DFT results

Compound & Case & Functional & Fe-N bond length of the newly formed bond in the product [angstrom] \\
\hline
α-cristobalite SiO2(101) terminated by 4.9 non-geminal single silanol groups per nm² & reaction O-Fe(iPr-amd)* + NH3 → O-Fe(NH2)* + HiPr-amd (co-reactant's ligand exchange; following O-H* + Fe(iPr-amd)2 → O-Fe(iPr-amd)* + HiPr-amd; the grafted Fe is bonded to one O and one OH of the surface; iPr-amd = N,N'-diisopropylacetamidinato), lateral cell area of 1.63 nm² & r²SCAN+rVV10 & 1.85 \\